Simulation summary

Calculations on RbKNa2Li12Si4O16 (I4/m, No. 87) with DFT-r2SCAN yield a K quadrupolar coupling constant CQ (absolute value) of 3.79 MHz, a highest-frequency K NQR line of 1.89 MHz, a Vzz at the Na nucleus of -0.35 ×10²¹ V/m², a Na-site field-gradient asymmetry parameter of 0.00, a Na quadrupolar coupling constant CQ (absolute value) of 0.892 MHz and a highest-frequency Na NQR line of 0.446 MHz.
With r2SCAN+U, we obtain for CuZnRhO4 (copper zinc rhodium oxide) (Imma, No. 74) a Zn quadrupolar coupling constant CQ (absolute value) of 1.54 MHz, a highest-frequency Zn NQR line of 0.436 MHz, a Vzz at the Rh nucleus of 8.16 ×10²¹ V/m² and a Rh-site field-gradient asymmetry parameter of 0.93.
Calculations on the Sr-Pd-In compound Sr4PdIn (C2/c, No. 15) with DFT-r2SCAN yield an In quadrupolar coupling constant CQ (absolute value) of 205 MHz and a highest-frequency In NQR line of 33.8 MHz.
Calculations on Cu3TaTe3S (R3m) with r2SCAN+rVV10 yield a S quadrupolar coupling constant CQ (absolute value) of 9.06 MHz and a highest-frequency S NQR line of 4.53 MHz.